compound & space group & case & method & remark & result \\
\hline
BuOH adsorbed on α-cristobalite SiO2(101) with 4.9 single silanols per nm² & - & coverage 0.61 per nm², intact & RPBE-D3//r2SCAN+rVV10 & the same calculation in r2SCAN+rVV10 missed its lab check & binding energy to the surface (negative if bound) -0.85 eV \\
Ga-Zn-O in the amorphous phase (Ga:Zn at. ratio 5:1) & - & Ga atom (bonded to 4 O; to 5 O without the defect; 3.09 Å from the defect) at interstitial H (charge -1; as a hydroxyl; nearest metals Ga at 2.6 Å, Zn at 2.7 Å, Ga at 3.1 Å, Ga at 3.2 Å and Ga at 3.3 Å) & HSE06 on r2SCAN geometries & such values missed their lab check; a learned potential made the glass; metals trap two of the electrons, and in HSE06 such forms are almost never as stable as charge +1; includes a lasting rearrangement of the glass & ⁷¹Ga QCC (C_Q) 19.2 MHz \\
cubic CdTe & F-43m & N_Te at the (111) intrinsic stacking fault, charge state -1 & r2SCAN meta-GGA & not checked against measurements & dopant segregation energy at the site closest to the fault plane, taken from the side of the polar fault with the lower dopant energy, negative values meaning segregation is favored 0.031 eV; minimum segregation energy over sites near the planar fault, for the side of the polar fault on which the defect has the lower energy, negative if bound to the fault 0.015 eV \\
free-standing TiO2 in the rutile structure (P42/mnm, (100) slab, thickness = 8 cation layers) & - & clean surface & r2SCAN+rVV10 & not checked against measurements & mean bond length of surface oxygen with 2 cation neighbours 1.84 Å; average Bader charge of surface O_2c -1.06 e; mean bond length of surface oxygen with 3 cation neighbours 1.99 Å; average Bader charge of surface O_3c -1.20 e \\
hexagonal SrPtSb & P-6m2 & r2SCAN-relaxed structure & r2SCAN + Boltzmann transport with a constant mean free path & not checked against measurements; without dispersion, so weakly bound layers or chains may lie too far apart & transverse orbital magnetoresistance Δρ/ρ at Bλ = 100 T nm (averaged over three axes) 0.13 %; transverse orbital magnetoresistance Δρ/ρ at Bλ = 1000 T nm (averaged over three axes) 8.3 %; three-axis-averaged longitudinal orbital magnetoresistance at Bλ = 100 T·nm 0.034 %; three-axis-averaged longitudinal orbital magnetoresistance at Bλ = 1000 T·nm 2.0 % \\
monoclinic HfO2 & P21/c & interstitial H next to interstitial H, net spin 1 μB at charge -1 and 0 μB at charge -2, in a metastable form at charge -1 & DD-r2SCAN & one charge is never the lowest (negative U); it has rearranged away from the named sites; the pair isn't bound at some charges; the carrier changes its orbital on the way; such barriers missed their lab check, and real ones can be far lower & ΔEb for electron capture, q = -1 (classical, from potential energy curves along the configuration coordinate) 0.27 eV; Marcus barrier for electron capture in charge state -1 0.25 eV \\
rutile SnO2 & P42/mnm & Fe-for-Sn substitution, charge +1, spin 3/2, about D2h symmetry, nucleus: O with 1 Fe at 1.90 Å and 2 Sn at 2.12 to 2.15 Å, 1.9 Å from the atom with the most spin, mean of 4 alike & PBEsol on HSE06 geometries & the ground state is unsure & Fermi contact hyperfine coupling a_iso of ¹⁷O -3.27 MHz; axial component of the ¹⁷O hyperfine tensor, (A∥ − A_iso)/2 4.71 MHz; e²qQ/h for ¹⁷O 6.43 MHz; site spin magnetisation (Voronoi-cell integration) 0.095 electrons \\
O vacancy near the interface of monoclinic HfO2(001) on amorphous SiO2 & - & m-HfO2, 3.4 Å from interface 1, 3×Hf coordination & HISS & one site in one model; the same calculation in HSE06 missed its lab check & 0/-2 transition energy with respect to the valence-band top of monoclinic HfO2 6.05 eV \\
cubic diamond (C) & - & B–vacancy pair, lowest formation energy configuration for each q & HSE06 hybrid DFT & it may have changed its form & defect level (+1/0) above Ev with -2% biaxial strain in the (001) plane, in the energetically preferred orientation 0.603 eV \\
monoclinic InGaZnO4 & P2/m & Ag-for-Ga substitution, ordered cation arrangement, net magnetization 1 μB (q = +1), 0 μB (q = 0) & HISS & such values missed their lab check & vertical emission energy for recombination of a conduction band electron with the defect in charge state +1 1.83 eV; Franck-Condon photoionization energy for hole release from charge +1 2.22 eV \\
bromine loss from adsorbed SiHBr (SiHBr* → SiH* + Br*) on the Si/Ti-terminated C54-TiSi2(131) slab with bulk axes a < b < c & - & - & harmonic transition-state theory on r2SCAN+rVV10//rev-vdW-DF2 & the same calculation in rev-vdW-DF2 missed its lab check on barriers & log10 of the forward rate coefficient in s⁻¹ at 200 °C 11.9; log10 of the forward rate coefficient in s⁻¹ at 300 °C 12.1; log10 of the forward rate coefficient in s⁻¹ at 400 °C 12.1; log10 of the reverse rate constant in s⁻¹ at 300 °C, per site at unit coverages 6.9 \\
F(ads) on Rh(111) predosed with O to 11.9 atoms per nm² & - & 1.01 nm² surface supercell & rev-vdW-DF2 & - & net Bader charge of the adsorbate -0.53 e; work function change upon adsorption, ΔΦ 0.27 eV; top harmonic vibrational frequency of the adsorbed species 498 cm-1 \\
gas-phase reaction Cu(P(CH3)3)(acac) → Cu(P(CH3)3) + acac & - & acac: acetylacetonate & ωB97M(2)//PBE0-D3(BJ) & not checked against measurements & reaction enthalpy at 298 K 438.3 kJ mol⁻¹ \\
neutral Ba atom interacting with a neutral Lu atom in vacuum & - & spin-polarized (unrestricted), lowest state found & scalar-relativistic r2SCAN & - & expectation value of the S² operator with the atoms 1.5 Å apart 8.76; expectation value of the S² operator with the atoms 1.6 Å apart 3.77; expectation value of the S² operator with the atoms 1.8 Å apart 3.77; expectation value of the S² operator with the atoms 2 Å apart 3.77; expectation value of the S² operator with the atoms 2.2 Å apart 3.78; expectation value of the S² operator with the atoms 2.4 Å apart 3.81 \\
gas-phase dissociative electron attachment e⁻ + SnHEt → SnH⁻ + C2H5 & - & - & CCSD(T)//ωB97X-D3(BJ) & not checked against measurements & thermochemical threshold at 0 K 0.96 eV \\
wurtzite-type AlN with lithium substituted on 2.08% and titanium on 4.17% of the cation sites & - & fully relaxed, single Al45Ti2LiN48 SQS & DFT-LDA & - & piezoelectrically stiffened longitudinal sound velocity along the c axis 10.48 km s⁻¹ \\
Ga-Zn-O in the amorphous phase (Ga:Zn at. ratio 1:2) & - & Zn atom (bonded to 4 O and 1 H; to 5 O without the defect; 1.66 Å from the defect) at an O vacancy holding one H (charge -1; as H on metal; the missing O was bonded to 2 Ga and 1 Zn; nearest metals Ga at 1.6 Å, Ga at 1.7 Å, Zn at 2.1 Å, Zn at 2.6 Å and Zn at 3.5 Å) & LAK on r2SCAN geometries & such values missed their lab check; a learned potential made the glass; metals trap two of the electrons, and in HSE06 such forms are almost never as stable as charge +1 & QCC C_Q for Zn-67 22.9 MHz \\
perovskite SrTiO3 with 1 La for Sr and 1 Al for Ti in 4 formula units & - & lowest arrangement found, (111) film at +2% biaxial strain, space group P1, pseudocubic axes a ≤ b ≤ c, single domain at 0 K and fixed strain & DFT (PBEsol) & the same calculation in r2SCAN+rVV10 missed its lab check; functionals disagree on how polar it is; for one orientation of the dopants; the cell is polar, so this may be a frozen ferroelectric's response; omits the quantum motion that keeps real SrTiO3 non-polar & lowest principal static dielectric constant 84.8; intermediate principal component of the diagonalized static dielectric tensor 98.1; largest eigenvalue of the static dielectric tensor 151 \\
reaction Ru(EtCp)* + H* → Ru* + EtCpH* on Ru(10-15) & - & EtCpH: 1-ethylcyclopentadiene & RPBE//rev-vdW-DF2 & this method puts whole depositions too far uphill & reaction energy with each species adsorbed separately 0.68 eV \\
aqueous cleavage of the Ge-O bond of Ge(GeH3)3-OGeH3 (a cluster model of germanium's native oxide) by water & - & model with 3 extra explicit waters, reacting directly in pure water without forming an adduct & PBE0-D3(BJ)/SMD//B3LYP-D4 & this method missed its lab check & ΔG‡ at 25 °C (maximum rise in G from the reactants or any prior minimum) 100.8 kJ mol⁻¹; base-10 logarithm of the per-bond Eyring rate (s⁻¹) in neat water at 25 °C -4.9 \\
beta-Ga2O3 & C2/m & Ag-for-Ga substitution, Ga site with 6 O ligands, mean bond length 2.00 Å, net spin moment 1 μB when the charge is -1 and 0 μB when it is -2 & HISS & this method missed its lab check & (1-/2-) defect level above the top of the valence band 4.03 eV; (1-/2-) defect level below the bottom of the conduction band 1.36 eV \\
gaseous TaO(NEt2)3 & - & - & PBE0-D3(BJ) & - & R(Ta-O), central atom-ligand 1.725 Å; closest Ta-N separation between the central atom and its ligands 1.983 Å; longest center-to-ligand Ta-N distance 1.994 Å; IAO partial charge of the central Ta atom 1.52 e; atoms-in-molecules (AIM) charge of the central Ta atom 2.63 e \\
gaseous MoClBr2⁺ & - & triplet, cation of: dibromochloromolybdenum & ωB97X-D3(BJ) & - & d(Mo–Cl) 2.151 Å; shortest Mo–Br bond length (central atom to ligand) 2.289 Å; center-to-ligand d_max(Mo–Br) 2.305 Å; angle between two Mo–Br bonds 113 degrees; smallest Br–Mo–Cl bond angle 118 degrees; widest angle at molybdenum between Mo–Br and Mo–Cl bonds 129 degrees \\
neutral Si atom interacting with a neutral Rb atom in vacuum & - & lowest electronic state found, head-on collision, vs. center-of-mass energy & scalar-relativistic PBE0 & not checked against measurements & classical turning point at 1 eV 2.218 Å; classical turning point at 3 eV 1.967 Å; classical turning point at 10 eV 1.639 Å; classical turning point at 30 eV 1.346 Å; classical turning point at 100 eV 1.031 Å; classical turning point at 300 eV 0.744 Å \\
gas-phase dissociative electron attachment e⁻ + GaMe(OH) → GaMe + OH⁻ & - & - & CCSD(T)//ωB97X-D3(BJ) & not checked against measurements & thermochemical threshold at 0 K 1.12 eV \\
Ti4O7 & P-1 & - & optB88-vdW//rev-vdW-DF2 & not checked against measurements; open d shells are described poorly without a U & formation free energy at 200 °C including harmonic vibrational contributions, with solid Ti and O2 gas at 1 bar as reference states -2.963 eV/atom; formation free energy at 300 °C including harmonic vibrational contributions, with solid Ti and O2 gas at 1 bar as reference states -2.904 eV/atom; formation free energy at 400 °C including harmonic vibrational contributions, with solid Ti and O2 gas at 1 bar as reference states -2.846 eV/atom \\
first intermediate in the aqueous cleavage of the Ge-H bond of Ge(GeH3)(OH)2-H (a cluster model of germanium) by F⁻ & - & 3 further explicit waters, etchant at 1 mol/L, associative path; at this point: adduct & B3LYP-D4/C-PCM & - & Ge-H bond distance (bond to the leaving group) 1.540 Å; new Ge–F bond length 2.114 Å; angle between the newly formed bond and the leaving-group bond 85 degrees \\
a-Al2O3 slab with 7.2 surface OH per nm² & - & H2 adsorbed on a full inhibitor layer of ethanol (bound by EtOH + OH* → C2H5O* + H2O; 5.4 per nm²), 1.11 nm² surface unit cell & r2SCAN+rVV10 & one patch of a glass that a learned potential made; the reference surface relaxed to a lower form; the slab has a lower form & closest H···O contact, H of the molecule to O of the surface 2.49 Å; sum of the Bader net atomic charges over the adsorbed molecule 0.00 e \\
In-Ga-O in the amorphous phase (In:Ga at. ratio 3:1) & - & In atom (neighbours O at 2.05, 2.15, 2.19, 2.19, 2.35 and 2.64 Å; nearest metal Ga at 3.04 Å; 3.16 Å from the defect) at interstitial H (charge +1; as a hydroxyl; nearest metals In at 2.5 Å, In at 2.7 Å, In at 2.7 Å, Ga at 2.8 Å and Ga at 2.9 Å) & r2SCAN ΔSCF & not checked against measurements; a learned potential made the glass; includes a lasting rearrangement of the glass; without the cell's charged background, about 0.2 eV higher per unit of positive charge & ΔBE(In 3d) relative to the In mean in the defect-free film 0.13 eV \\
zinc-blende ZnTe & - & interstitial Cl & HSE06 hybrid DFT & a lower state may be missing; this method missed its lab check & most positive stable charge state 1 e; lowest stable charge state -1 e \\
on Mo(321), the step SiH3OC(CH3)(CHC(CH3)(O))(a) → acac(a) + SiH3(a) & - & acac: acetylacetonate & harmonic transition-state theory on optB88-vdW//rev-vdW-DF2 & the same calculation in rev-vdW-DF2 missed its lab check on barriers; a lower, chelated state may have been missed; it probably has a faster way to split & log10 of the forward rate coefficient in s⁻¹ at 200 °C 11.7; log10 of the forward rate coefficient in s⁻¹ at 300 °C 12.0; log10 of the forward rate coefficient in s⁻¹ at 400 °C 12.2 \\
P21/c-phase ZrO2 with 6.25% of cation sites Al, 3.12% of cation sites Ce and 1.56% of O sites vacant to compensate charge & - & fully relaxed, single Zr29Al2CeO63 SQS & HSE06 hybrid DFT & not checked against measurements & calculated band gap (counting any defect levels) 4.12 eV \\